Relaxed structures from a DFT study of In on Si's site next to Pt on Si's site in Si (Fd-3m)

They can include metastable forms and reference structures, such as a clean host or a free molecule. Learned potentials proposed many of the starting structures, and made any amorphous part.

A periodic cell (InPtSi214, charge -1), relaxed in HSE06:
216
Lattice="16.3327 0 0 0 0 16.3327 0 -16.3327 0" pbc="T T T"
Si 3.384 -12.911 0.634
Si 6.1 -15.65 0.682
Si 11.585 -15.655 0.678
Si 14.344 -12.971 0.656
Si 8.841 -12.934 0.68
Si 0.68 -10.207 0.672
Si 6.132 -10.199 0.675
Si 11.581 -10.223 0.677
Si 3.406 -7.487 0.682
Si 8.851 -7.491 0.683
Si 14.285 -7.486 0.682
Si 0.674 -4.765 0.689
Si 6.123 -4.762 0.69
Si 11.559 -4.769 0.684
Si 3.354 -2.029 0.724
Si 8.842 -2.036 0.684
Pt 1.099 -15.504 0.828
Si 14.243 -2.11 0.814
Si 15.765 -14.378 1.956
Si 4.704 -14.309 2.023
Si 10.212 -14.299 2.034
Si 2.049 -11.567 2.027
Si 7.47 -11.582 2.039
Si 12.963 -11.599 2.022
Si 10.209 -8.866 2.039
Si 4.767 -8.849 2.041
Si 15.652 -8.85 2.037
Si 2.04 -6.128 2.044
Si 7.489 -6.128 2.046
Si 12.916 -6.138 2.048
Si 4.754 -3.399 2.049
Si 10.202 -3.402 2.047
Si 7.473 -0.678 2.041
Si 15.63 -3.467 2.104
Si 12.9 -0.699 2.085
Si 1.946 -0.803 2.216
Si 3.384 -15.698 3.421
Si 8.841 -15.653 3.399
Si 14.343 -15.677 3.362
Si 0.703 -12.962 3.371
Si 6.089 -12.95 3.382
Si 11.588 -12.944 3.388
Si 3.402 -10.211 3.396
Si 8.843 -10.226 3.396
Si 14.296 -10.222 3.393
Si 0.679 -7.493 3.404
Si 6.13 -7.494 3.403
Si 11.561 -7.503 3.404
Si 3.405 -4.776 3.412
Si 8.848 -4.768 3.407
Si 14.275 -4.814 3.443
Si 6.124 -2.046 3.409
Si 11.538 -2.042 3.434
Si 0.653 -2.174 3.527
Si 7.47 -14.293 4.75
Si 12.963 -14.311 4.734
Si 10.217 -11.583 4.749
Si 15.662 -11.594 4.738
Si 2.049 -14.305 4.766
Si 4.758 -11.575 4.757
Si 2.044 -8.852 4.76
Si 7.492 -8.857 4.761
Si 12.931 -8.862 4.758
Si 15.65 -6.155 4.79
Si 4.77 -6.135 4.765
Si 10.209 -6.131 4.766
Si 2.053 -3.477 4.838
Si 7.487 -3.406 4.768
Si 12.922 -3.409 4.773
Si 4.775 -0.687 4.782
Si 10.186 -0.681 4.781
Si 15.647 -0.704 4.784
Si 0.68 -15.66 6.126
Si 6.132 -15.657 6.133
Si 11.58 -15.655 6.109
Si 3.402 -12.936 6.122
Si 8.843 -12.936 6.106
Si 14.296 -12.94 6.11
Si 0.683 -10.224 6.108
Si 6.125 -10.215 6.117
Si 11.565 -10.216 6.116
Si 3.403 -7.492 6.125
Si 8.846 -7.49 6.125
Si 14.285 -7.506 6.132
Si 6.125 -4.767 6.128
Si 11.565 -4.769 6.134
Si 3.408 -2.052 6.139
Si 8.84 -2.045 6.139
Si 14.277 -2.049 6.143
Si 0.675 -4.809 6.171
Si 4.767 -14.292 7.483
Si 10.209 -14.293 7.466
Si 15.651 -14.295 7.483
Si 2.044 -11.572 7.48
Si 7.492 -11.572 7.476
Si 12.931 -11.574 7.47
Si 4.768 -8.851 7.481
Si 15.655 -8.86 7.473
Si 10.211 -8.849 7.483
Si 2.049 -6.145 7.507
Si 7.487 -6.126 7.489
Si 12.932 -6.128 7.491
Si 4.772 -3.405 7.498
Si 10.208 -3.404 7.495
Si 15.65 -3.409 7.497
Si 2.043 -0.684 7.49
Si 7.49 -0.68 7.493
Si 12.919 -0.683 7.495
Si 3.406 -15.651 8.845
Si 14.285 -15.65 8.846
Si 8.851 -15.649 8.841
Si 0.679 -12.928 8.84
Si 6.13 -12.929 8.839
Si 11.561 -12.929 8.83
Si 3.403 -10.207 8.84
Si 8.846 -10.207 8.842
Si 14.285 -10.2 8.826
Si 0.677 -7.493 8.839
Si 6.123 -7.485 8.848
Si 11.567 -7.484 8.848
Si 6.139 -2.041 8.849
Si 3.404 -4.764 8.855
Si 8.846 -4.763 8.854
Si 14.287 -4.762 8.858
Si 0.679 -2.042 8.851
Si 11.562 -2.04 8.862
Si 2.04 -14.289 10.204
Si 7.489 -14.287 10.204
Si 12.916 -14.284 10.195
Si 4.77 -11.567 10.197
Si 10.209 -11.566 10.201
Si 15.65 -11.543 10.177
Si 2.049 -8.825 10.188
Si 7.487 -8.843 10.206
Si 12.932 -8.842 10.205
Si 4.769 -6.118 10.214
Si 10.212 -6.119 10.213
Si 15.655 -6.128 10.204
Si 2.045 -3.398 10.213
Si 7.492 -3.399 10.22
Si 12.935 -3.393 10.225
Si 4.783 -0.675 10.195
Si 10.196 -0.674 10.213
Si 15.651 -0.675 10.208
Si 14.276 -12.89 11.519
Si 0.675 -10.162 11.524
Si 3.427 -2.029 11.549
Si 0.674 -15.644 11.567
Si 6.124 -15.642 11.57
Si 11.559 -15.649 11.563
Si 3.405 -12.92 11.556
Si 8.848 -12.925 11.565
Si 6.125 -10.204 11.565
Si 11.565 -10.199 11.563
Si 3.404 -7.477 11.569
Si 8.846 -7.478 11.569
Si 14.287 -7.474 11.57
Si 0.679 -4.765 11.567
Si 6.126 -4.754 11.578
Si 11.568 -4.753 11.579
Si 8.843 -2.033 11.588
Si 14.3 -2.027 11.587
Si 4.755 -14.283 12.933
Si 10.202 -14.286 12.931
Si 15.63 -14.229 12.865
Si 7.487 -11.564 12.926
Si 12.922 -11.559 12.923
Si 2.053 -11.494 12.855
Si 4.772 -8.835 12.927
Si 10.208 -8.837 12.928
Si 15.65 -8.836 12.924
Si 2.045 -6.119 12.935
Si 7.492 -6.112 12.934
Si 12.935 -6.107 12.94
Si 4.759 -3.395 12.937
Si 10.219 -3.385 12.948
Si 15.674 -3.394 12.938
Si 2.078 -0.67 12.899
Si 7.469 -0.674 12.945
Si 12.935 -0.647 12.93
Si 14.243 -15.518 14.222
Si 0.653 -12.806 14.159
Si 0.812 -2.095 14.237
Si 3.355 -15.608 14.302
Si 8.842 -15.648 14.297
Si 6.124 -12.923 14.286
Si 11.538 -12.898 14.291
Si 3.408 -10.193 14.281
Si 8.84 -10.194 14.288
Si 14.277 -10.19 14.284
Si 0.679 -7.481 14.291
Si 6.139 -7.483 14.291
Si 11.562 -7.47 14.292
Si 3.427 -4.784 14.304
Si 8.843 -4.745 14.299
Si 14.3 -4.745 14.305
Si 6.088 -2.019 14.314
Si 11.593 -2.024 14.308
Si 1.947 -14.117 15.528
Si 12.9 -14.247 15.634
Si 4.775 -11.551 15.646
Si 15.647 -11.549 15.628
Si 2.043 -8.843 15.649
Si 12.919 -8.838 15.649
Si 7.473 -14.292 15.655
Si 10.186 -11.552 15.651
Si 7.49 -8.84 15.652
Si 4.783 -6.137 15.657
Si 10.196 -6.12 15.658
Si 15.651 -6.124 15.657
Si 2.077 -3.433 15.663
Si 7.469 -3.387 15.658
Si 12.935 -3.402 15.685
Si 4.702 -0.658 15.674
Si 10.21 -0.675 15.658
In 15.717 -0.596 15.736

A periodic cell (InPtSi214, net moment 1 μB), relaxed in HSE06:
216
Lattice="16.3327 0 0 0 0 16.3327 0 -16.3327 0" pbc="T T T"
Pt 14.168 -1.919 0.419
Si 0.757 -4.84 0.537
Si 11.579 -15.662 0.66
Si 0.752 -15.585 0.707
Si 6.129 -15.649 0.68
Si 3.426 -12.905 0.685
Si 8.855 -12.939 0.677
Si 14.294 -12.925 0.68
Si 0.681 -10.205 0.68
Si 6.132 -10.215 0.682
Si 11.566 -10.213 0.68
Si 3.412 -7.495 0.679
Si 8.822 -7.51 0.686
Si 14.287 -7.491 0.684
Si 6.122 -4.765 0.68
Si 11.502 -4.835 0.707
Si 3.408 -2.038 0.684
Si 8.841 -2.045 0.68
Si 4.79 -14.268 2.042
Si 10.218 -14.301 2.041
Si 15.664 -14.272 2.044
Si 2.046 -11.561 2.042
Si 7.494 -11.578 2.04
Si 12.931 -11.568 2.042
Si 4.771 -8.854 2.039
Si 10.184 -8.873 2.042
Si 15.65 -8.849 2.042
Si 2.045 -6.129 2.025
Si 7.478 -6.129 2.042
Si 4.766 -3.4 2.042
Si 10.189 -3.415 2.044
In 15.638 -3.39 2.044
Si 7.485 -0.682 2.042
Si 12.958 -0.709 1.994
Si 12.878 -6.184 2.054
Si 2.1 -0.629 2.054
Si 8.852 -15.657 3.4
Si 14.317 -15.67 3.379
Si 3.444 -15.614 3.412
Si 0.687 -12.917 3.412
Si 6.139 -12.921 3.407
Si 11.573 -12.935 3.399
Si 3.402 -10.2 3.405
Si 8.837 -10.223 3.407
Si 14.289 -10.208 3.406
Si 0.67 -7.473 3.395
Si 6.117 -7.485 3.405
Si 11.531 -7.528 3.412
Si 3.39 -4.753 3.395
Si 8.833 -4.77 3.412
Si 11.585 -2.068 3.38
Si 6.125 -2.04 3.406
Si 14.146 -4.853 3.481
Si 0.769 -1.898 3.48
Si 12.936 -14.306 4.746
Si 10.222 -0.686 4.747
Si 2.046 -14.283 4.769
Si 7.493 -14.292 4.765
Si 4.765 -11.564 4.763
Si 10.209 -11.577 4.765
Si 15.653 -11.563 4.77
Si 12.925 -8.855 4.772
Si 2.034 -8.835 4.759
Si 7.481 -8.849 4.763
Si 4.751 -6.118 4.759
Si 10.2 -6.13 4.769
Si 15.63 -6.136 4.773
Si 2.052 -3.381 4.772
Si 7.479 -3.404 4.77
Si 12.887 -3.414 4.804
Si 4.772 -0.675 4.771
Si 15.663 -0.638 4.804
Si 6.134 -15.65 6.13
Si 11.577 -15.661 6.116
Si 3.406 -12.923 6.127
Si 8.851 -12.935 6.128
Si 14.294 -12.937 6.119
Si 0.68 -10.199 6.128
Si 6.123 -10.206 6.126
Si 11.567 -10.218 6.13
Si 3.396 -7.479 6.124
Si 8.84 -7.49 6.127
Si 14.287 -7.499 6.14
Si 0.668 -4.752 6.11
Si 6.115 -4.763 6.128
Si 3.415 -2.038 6.139
Si 8.854 -2.045 6.119
Si 14.293 -2.044 6.12
Si 0.682 -15.619 6.156
Si 11.535 -4.766 6.157
Si 4.767 -14.289 7.485
Si 10.215 -14.298 7.481
Si 15.652 -14.273 7.506
Si 2.043 -11.562 7.485
Si 7.486 -11.57 7.484
Si 12.929 -11.58 7.485
Si 10.205 -8.85 7.485
Si 15.649 -8.851 7.498
Si 4.76 -8.843 7.483
Si 2.03 -6.114 7.477
Si 7.479 -6.126 7.485
Si 12.925 -6.126 7.49
Si 4.768 -3.399 7.498
Si 10.189 -3.402 7.507
Si 15.649 -3.4 7.487
Si 2.042 -0.676 7.49
Si 7.496 -0.68 7.485
Si 12.934 -0.685 7.485
Si 8.856 -15.655 8.849
Si 3.406 -15.649 8.847
Si 6.127 -12.929 8.847
Si 11.572 -12.94 8.849
Si 3.403 -10.203 8.846
Si 8.846 -10.21 8.847
Si 14.288 -10.215 8.849
Si 0.676 -7.477 8.847
Si 6.12 -7.486 8.846
Si 11.565 -7.489 8.847
Si 3.393 -4.76 8.847
Si 14.288 -4.762 8.849
Si 0.678 -2.039 8.849
Si 6.131 -2.039 8.849
Si 14.291 -15.652 8.85
Si 0.683 -12.918 8.854
Si 8.834 -4.767 8.854
Si 11.569 -2.041 8.85
Si 2.045 -14.287 10.207
Si 7.49 -14.292 10.204
Si 12.93 -14.298 10.215
Si 4.764 -11.567 10.206
Si 10.208 -11.574 10.204
Si 15.652 -11.568 10.208
Si 2.04 -8.841 10.202
Si 7.483 -8.848 10.206
Si 12.926 -8.849 10.207
Si 4.757 -6.123 10.202
Si 10.204 -6.128 10.207
Si 15.648 -6.118 10.214
Si 2.035 -3.399 10.214
Si 7.484 -3.403 10.208
Si 12.929 -3.402 10.212
Si 4.766 -0.676 10.207
Si 10.214 -0.681 10.215
Si 15.651 -0.68 10.212
Si 6.129 -15.651 11.566
Si 11.576 -15.66 11.584
Si 0.682 -15.648 11.568
Si 3.405 -12.928 11.569
Si 8.85 -12.933 11.568
Si 14.291 -12.926 11.565
Si 0.682 -10.211 11.556
Si 6.124 -10.207 11.569
Si 11.568 -10.212 11.566
Si 3.399 -7.483 11.566
Si 8.845 -7.489 11.569
Si 14.288 -7.486 11.569
Si 0.672 -4.755 11.583
Si 6.127 -4.765 11.556
Si 11.565 -4.765 11.568
Si 3.402 -2.039 11.569
Si 8.843 -2.042 11.565
Si 14.289 -2.04 11.576
Si 4.77 -14.29 12.926
Si 10.21 -14.293 12.932
Si 15.66 -14.278 12.921
Si 2.044 -11.562 12.924
Si 7.487 -11.571 12.926
Si 12.929 -11.57 12.928
Si 10.206 -8.853 12.926
Si 15.649 -8.864 12.91
Si 4.76 -8.844 12.926
Si 2.039 -6.123 12.929
Si 7.479 -6.127 12.924
Si 12.921 -6.124 12.934
Si 4.78 -3.399 12.91
Si 10.194 -3.41 12.921
Si 2.041 -0.671 12.933
Si 7.487 -0.68 12.928
Si 15.641 -3.392 12.951
Si 12.938 -0.689 12.951
Si 8.846 -15.652 14.289
Si 3.41 -15.648 14.291
Si 14.302 -15.635 14.292
Si 0.686 -12.92 14.288
Si 6.128 -12.93 14.29
Si 11.569 -12.929 14.289
Si 3.404 -10.205 14.289
Si 8.846 -10.212 14.29
Si 14.289 -10.21 14.288
Si 0.676 -7.514 14.261
Si 6.121 -7.487 14.289
Si 11.564 -7.494 14.291
Si 3.43 -4.76 14.261
Si 8.837 -4.769 14.288
Si 14.286 -4.763 14.311
Si 11.551 -2.052 14.292
Si 0.68 -2.036 14.31
Si 6.126 -2.04 14.287
Si 2.08 -14.251 15.643
Si 7.488 -14.292 15.65
Si 12.935 -14.283 15.648
Si 4.774 -11.559 15.646
Si 10.209 -11.572 15.65
Si 7.475 -8.858 15.646
Si 2.041 -8.846 15.649
Si 10.167 -6.164 15.643
Si 15.65 -6.167 15.614
Si 4.763 -6.124 15.649
Si 2.084 -3.401 15.613
Si 10.199 -0.686 15.648
Si 15.654 -11.565 15.65
Si 12.929 -8.851 15.653
Si 12.817 -3.482 15.674
Si 7.481 -3.405 15.65
Si 4.767 -0.679 15.653
Si 15.732 -0.568 15.673

A periodic cell (InPtSi214, charge +1), relaxed in HSE06:
216
Lattice="16.3327 0 0 0 0 16.3327 0 -16.3327 0" pbc="T T T"
In 14.223 -1.974 0.613
Si 6.127 -15.651 0.681
Si 0.723 -15.6 0.677
Si 11.549 -15.633 0.691
Si 3.422 -12.91 0.682
Si 8.834 -12.918 0.681
Si 14.29 -12.925 0.68
Si 0.681 -10.211 0.68
Si 6.12 -10.204 0.681
Si 11.567 -10.211 0.681
Si 3.407 -7.491 0.673
Si 8.826 -7.506 0.682
Si 14.29 -7.502 0.679
Si 0.708 -4.792 0.671
Si 6.128 -4.765 0.68
Si 11.516 -4.807 0.678
Si 3.418 -2.041 0.679
Si 8.841 -2.041 0.68
Si 4.763 -14.292 2.038
Si 10.189 -14.273 2.046
Si 15.65 -14.283 2.04
Si 2.045 -11.567 2.043
Si 7.478 -11.561 2.043
Si 12.928 -11.569 2.043
Si 15.653 -8.854 2.042
Si 4.762 -8.846 2.046
Si 10.208 -8.847 2.038
Si 7.483 -6.128 2.043
Si 12.926 -6.128 2.014
Si 4.771 -3.404 2.042
Si 10.199 -3.401 2.04
Si 2.044 -0.676 2.014
Si 7.485 -0.679 2.043
Si 2.052 -6.135 2.06
Pt 15.743 -3.495 2.133
Si 12.824 -0.575 2.2
Si 3.403 -15.654 3.411
Si 8.842 -15.65 3.406
Si 14.288 -15.6 3.445
Si 0.68 -12.926 3.402
Si 6.122 -12.93 3.406
Si 11.566 -12.926 3.406
Si 3.403 -10.208 3.404
Si 8.846 -10.206 3.406
Si 14.29 -10.211 3.404
Si 0.681 -7.499 3.404
Si 6.124 -7.486 3.404
Si 11.57 -7.486 3.411
Si 3.415 -4.765 3.404
Si 8.843 -4.763 3.402
Si 14.282 -4.792 3.43
Si 0.708 -2.033 3.43
Si 6.128 -2.041 3.404
Si 11.516 -2.039 3.445
Si 2.039 -14.29 4.761
Si 7.483 -14.289 4.766
Si 12.925 -14.257 4.799
Si 4.763 -11.568 4.764
Si 10.205 -11.567 4.766
Si 15.653 -11.567 4.767
Si 2.046 -8.85 4.768
Si 12.931 -8.85 4.764
Si 7.485 -8.846 4.764
Si 4.766 -6.129 4.768
Si 10.207 -6.122 4.761
Si 15.671 -6.135 4.774
Si 2.052 -3.422 4.774
Si 7.483 -3.404 4.767
Si 12.926 -3.376 4.766
Si 4.766 -0.682 4.764
Si 10.173 -0.676 4.799
Si 15.625 -0.677 4.767
Si 0.688 -15.654 6.125
Si 6.124 -15.65 6.127
Si 11.566 -15.649 6.131
Si 3.402 -12.93 6.125
Si 8.846 -12.93 6.127
Si 14.292 -12.91 6.145
Si 0.682 -10.208 6.125
Si 6.125 -10.209 6.126
Si 11.566 -10.208 6.127
Si 3.403 -7.487 6.126
Si 8.846 -7.486 6.125
Si 14.284 -7.491 6.13
Si 0.681 -4.765 6.138
Si 6.124 -4.766 6.125
Si 11.57 -4.772 6.125
Si 3.407 -2.034 6.13
Si 8.826 -2.043 6.145
Si 14.29 -2.041 6.14
Si 4.763 -14.289 7.485
Si 10.205 -14.289 7.49
Si 15.648 -14.292 7.486
Si 2.042 -11.568 7.485
Si 7.485 -11.569 7.487
Si 12.927 -11.561 7.497
Si 4.764 -8.848 7.487
Si 10.206 -8.846 7.485
Si 15.657 -8.846 7.484
Si 2.046 -6.129 7.489
Si 7.485 -6.126 7.485
Si 12.931 -6.125 7.489
Si 4.762 -3.408 7.484
Si 10.208 -3.399 7.486
Si 15.653 -3.404 7.493
Si 2.041 -0.682 7.489
Si 7.477 -0.678 7.497
Si 12.924 -0.675 7.494
Si 14.291 -15.651 8.85
Si 3.405 -15.65 8.846
Si 0.684 -12.93 8.844
Si 6.125 -12.93 8.848
Si 3.403 -10.209 8.847
Si 8.846 -10.209 8.848
Si 14.291 -10.203 8.842
Si 0.682 -7.486 8.846
Si 6.125 -7.487 8.847
Si 11.566 -7.489 8.846
Si 3.403 -4.766 8.846
Si 8.846 -4.767 8.844
Si 6.12 -2.042 8.842
Si 11.567 -2.042 8.85
Si 8.847 -15.651 8.851
Si 11.568 -12.93 8.851
Si 14.29 -4.765 8.85
Si 0.681 -2.041 8.85
Si 2.043 -14.289 10.205
Si 7.487 -14.29 10.209
Si 12.929 -14.291 10.211
Si 4.764 -11.569 10.208
Si 10.206 -11.571 10.209
Si 15.653 -11.561 10.2
Si 12.927 -8.858 10.199
Si 2.042 -8.846 10.207
Si 7.485 -8.848 10.208
Si 4.763 -6.126 10.207
Si 10.205 -6.127 10.205
Si 15.653 -6.128 10.206
Si 2.045 -3.404 10.206
Si 7.478 -3.404 10.2
Si 12.928 -3.404 10.208
Si 4.774 -0.678 10.199
Si 10.207 -0.68 10.211
Si 15.653 -0.679 10.208
Si 14.292 -7.506 11.548
Si 3.422 -2.043 11.548
Si 6.128 -15.651 11.569
Si 11.573 -15.656 11.575
Si 0.684 -15.65 11.564
Si 3.404 -12.93 11.568
Si 8.849 -12.932 11.571
Si 14.291 -12.918 11.557
Si 0.684 -10.206 11.569
Si 6.125 -10.209 11.569
Si 11.568 -10.212 11.569
Si 3.402 -7.486 11.568
Si 8.846 -7.488 11.568
Si 0.68 -4.763 11.565
Si 6.122 -4.767 11.569
Si 11.566 -4.767 11.564
Si 8.834 -2.042 11.557
Si 14.29 -2.041 11.564
Si 4.768 -14.289 12.928
Si 10.21 -14.294 12.933
Si 15.656 -14.273 12.911
Si 2.043 -11.567 12.927
Si 7.487 -11.571 12.929
Si 12.929 -11.572 12.93
Si 10.205 -8.852 12.928
Si 4.763 -8.846 12.928
Si 15.648 -8.847 12.93
Si 12.925 -6.16 12.895
Si 2.039 -6.122 12.929
Si 7.483 -6.127 12.927
Si 4.763 -3.399 12.93
Si 10.189 -3.407 12.911
Si 15.65 -3.401 12.921
Si 2.077 -0.676 12.895
Si 7.488 -0.68 12.93
Si 12.937 -0.688 12.936
Si 14.288 -4.807 14.239
Si 0.723 -2.039 14.239
Si 8.853 -15.656 14.295
Si 3.409 -15.649 14.288
Si 14.301 -15.633 14.272
Si 0.684 -12.926 14.288
Si 6.128 -12.93 14.29
Si 11.573 -12.937 14.295
Si 3.405 -10.208 14.289
Si 8.847 -10.212 14.29
Si 14.291 -10.211 14.289
Si 0.688 -7.486 14.293
Si 6.124 -7.489 14.289
Si 11.566 -7.492 14.288
Si 3.403 -4.772 14.293
Si 8.842 -4.767 14.288
Si 11.549 -2.052 14.272
Si 6.127 -2.042 14.289
Si 12.824 -3.562 15.547
Si 15.811 -0.575 15.547
Si 2.077 -14.257 15.647
Si 4.774 -11.561 15.649
Si 7.477 -8.858 15.649
Si 12.924 -8.855 15.647
Si 10.173 -6.16 15.647
Si 15.625 -6.128 15.648
Si 2.044 -3.376 15.648
Si 4.771 -0.675 15.647
Si 7.488 -14.291 15.652
Si 12.937 -14.297 15.659
Si 10.207 -11.572 15.652
Si 15.653 -11.569 15.65
Si 2.041 -8.85 15.653
Si 4.766 -6.125 15.653
Si 7.485 -3.404 15.65
Si 10.213 -0.688 15.659

A periodic cell (InPtSi214, charge +1), relaxed in HSE06:
216
Lattice="16.3327 0 0 0 0 16.3327 0 -16.3327 0" pbc="T T T"
Si 0.785 -4.869 0.52
Pt 14.199 -1.949 0.587
Si 0.684 -15.649 0.706
Si 6.127 -15.649 0.678
Si 11.558 -15.641 0.66
Si 3.402 -12.93 0.683
Si 8.848 -12.931 0.674
Si 14.29 -12.922 0.678
Si 0.682 -10.208 0.678
Si 6.132 -10.216 0.678
Si 11.565 -10.21 0.678
Si 3.421 -7.504 0.675
Si 8.846 -7.485 0.683
Si 14.292 -7.494 0.681
Si 6.124 -4.765 0.678
Si 11.565 -4.768 0.706
Si 3.411 -2.043 0.681
Si 8.839 -2.04 0.678
Si 4.784 -14.271 2.039
Si 10.202 -14.286 2.048
Si 15.653 -14.275 2.041
Si 2.043 -11.566 2.04
Si 7.49 -11.573 2.04
Si 12.928 -11.565 2.041
Si 4.775 -8.859 2.04
Si 10.187 -8.867 2.039
Si 15.652 -8.852 2.041
Si 12.887 -6.177 2.043
Si 2.06 -6.144 2.03
Si 7.482 -6.126 2.04
Si 4.768 -3.403 2.041
Si 10.192 -3.403 2.041
Si 7.482 -0.679 2.041
Si 12.902 -0.652 2.05
Si 2.093 -0.638 2.043
In 15.719 -3.47 2.108
Si 8.843 -15.652 3.4
Si 3.437 -15.617 3.406
Si 14.318 -15.649 3.405
Si 0.685 -12.922 3.407
Si 6.133 -12.919 3.404
Si 11.568 -12.927 3.4
Si 3.402 -10.205 3.402
Si 8.836 -10.216 3.404
Si 14.289 -10.208 3.403
Si 0.673 -7.48 3.394
Si 6.122 -7.486 3.402
Si 11.533 -7.52 3.406
Si 3.396 -4.756 3.394
Si 8.839 -4.769 3.407
Si 11.565 -2.068 3.406
Si 6.124 -2.04 3.403
Si 14.132 -4.869 3.507
Si 0.785 -1.883 3.507
Si 2.044 -14.285 4.765
Si 7.486 -14.288 4.765
Si 12.921 -14.29 4.761
Si 4.763 -11.565 4.763
Si 10.205 -11.569 4.765
Si 15.651 -11.566 4.764
Si 12.926 -8.851 4.765
Si 2.037 -8.84 4.758
Si 7.481 -8.847 4.763
Si 4.757 -6.121 4.758
Si 10.201 -6.127 4.765
Si 15.641 -6.144 4.782
Si 2.06 -3.392 4.782
Si 7.482 -3.402 4.764
Si 12.887 -3.405 4.815
Si 4.768 -0.677 4.765
Si 10.207 -0.672 4.761
Si 15.655 -0.637 4.815
Si 11.571 -15.654 6.124
Si 6.127 -15.65 6.126
Si 3.405 -12.925 6.126
Si 8.847 -12.93 6.125
Si 14.295 -12.93 6.123
Si 0.681 -10.205 6.124
Si 6.123 -10.206 6.125
Si 11.566 -10.21 6.126
Si 3.4 -7.483 6.121
Si 8.842 -7.488 6.126
Si 14.286 -7.504 6.142
Si 0.673 -4.756 6.118
Si 6.122 -4.764 6.124
Si 3.421 -2.037 6.142
Si 8.846 -2.045 6.123
Si 14.292 -2.043 6.132
Si 0.685 -15.617 6.158
Si 11.533 -4.768 6.158
Si 4.764 -14.289 7.485
Si 10.207 -14.291 7.485
Si 15.65 -14.271 7.505
Si 2.042 -11.565 7.485
Si 7.484 -11.568 7.485
Si 12.926 -11.571 7.485
Si 15.651 -8.859 7.497
Si 4.761 -8.845 7.483
Si 10.206 -8.847 7.485
Si 2.037 -6.121 7.478
Si 7.481 -6.126 7.485
Si 12.926 -6.127 7.489
Si 4.775 -3.402 7.497
Si 10.187 -3.401 7.505
Si 15.652 -3.403 7.49
Si 2.044 -0.677 7.489
Si 7.488 -0.677 7.485
Si 12.93 -0.681 7.488
Si 8.847 -15.651 8.846
Si 3.405 -15.65 8.848
Si 14.289 -15.649 8.848
Si 6.124 -12.929 8.846
Si 11.568 -12.93 8.846
Si 3.404 -10.206 8.844
Si 8.845 -10.208 8.846
Si 0.681 -7.486 8.843
Si 6.123 -7.487 8.844
Si 11.566 -7.488 8.848
Si 3.402 -4.764 8.843
Si 14.289 -4.765 8.846
Si 0.682 -2.04 8.846
Si 11.565 -2.04 8.848
Si 0.683 -12.919 8.854
Si 14.289 -10.216 8.853
Si 8.836 -4.766 8.854
Si 6.132 -2.04 8.853
Si 2.044 -14.288 10.207
Si 7.485 -14.29 10.206
Si 12.928 -14.291 10.207
Si 4.763 -11.568 10.206
Si 10.206 -11.568 10.206
Si 15.651 -11.573 10.211
Si 2.042 -8.847 10.203
Si 7.484 -8.847 10.206
Si 12.926 -8.847 10.209
Si 4.763 -6.126 10.203
Si 10.205 -6.127 10.207
Si 15.651 -6.126 10.204
Si 2.043 -3.402 10.204
Si 7.49 -3.402 10.211
Si 12.928 -3.403 10.203
Si 4.764 -0.677 10.209
Si 10.207 -0.678 10.207
Si 15.652 -0.679 10.203
Si 0.679 -15.652 11.565
Si 6.125 -15.651 11.568
Si 11.564 -15.648 11.565
Si 3.404 -12.93 11.568
Si 8.846 -12.929 11.567
Si 14.286 -12.931 11.569
Si 0.683 -10.216 11.557
Si 6.124 -10.208 11.567
Si 11.568 -10.208 11.568
Si 3.405 -7.488 11.563
Si 8.847 -7.487 11.568
Si 14.295 -7.485 11.568
Si 0.685 -4.769 11.56
Si 6.133 -4.766 11.557
Si 11.568 -4.762 11.565
Si 3.402 -2.045 11.568
Si 8.848 -2.036 11.569
Si 14.29 -2.04 11.56
Si 4.764 -14.291 12.929
Si 10.206 -14.29 12.928
Si 15.659 -14.286 12.924
Si 2.044 -11.569 12.926
Si 7.485 -11.568 12.928
Si 12.928 -11.569 12.928
Si 15.65 -8.867 12.909
Si 4.764 -8.847 12.927
Si 10.207 -8.847 12.929
Si 2.044 -6.127 12.923
Si 7.486 -6.127 12.926
Si 12.921 -6.123 12.928
Si 4.784 -3.401 12.909
Si 10.202 -3.41 12.924
Si 15.653 -3.403 12.913
Si 2.04 -0.672 12.928
Si 7.486 -0.678 12.928
Si 12.929 -0.679 12.916
Si 3.403 -15.654 14.292
Si 8.843 -15.648 14.285
Si 14.272 -15.641 14.279
Si 0.679 -12.927 14.29
Si 6.125 -12.93 14.289
Si 11.564 -12.927 14.285
Si 3.405 -10.21 14.288
Si 8.847 -10.208 14.289
Si 14.289 -10.21 14.286
Si 0.685 -7.52 14.254
Si 6.127 -7.488 14.288
Si 11.571 -7.487 14.292
Si 3.437 -4.768 14.254
Si 8.843 -4.762 14.29
Si 14.318 -4.768 14.287
Si 0.684 -2.068 14.287
Si 6.127 -2.04 14.286
Si 11.558 -2.022 14.279
Si 2.04 -14.29 15.643
Si 7.486 -14.291 15.649
Si 12.929 -14.278 15.65
Si 4.763 -11.571 15.647
Si 10.207 -11.569 15.649
Si 15.652 -11.565 15.65
Si 2.044 -8.851 15.648
Si 7.488 -8.847 15.647
Si 15.655 -6.177 15.608
Si 4.768 -6.127 15.647
Si 10.207 -6.123 15.643
Si 2.093 -3.405 15.608
Si 7.482 -3.403 15.65
Si 12.901 -3.412 15.623
Si 10.195 -0.679 15.65
Si 15.661 -0.652 15.623
Si 12.93 -8.85 15.651
Si 4.767 -0.681 15.651
